Calculated properties

1. Sr2CaTa3O9 in Cmmm, no. 65: LDA computed energy gap 0.00 eV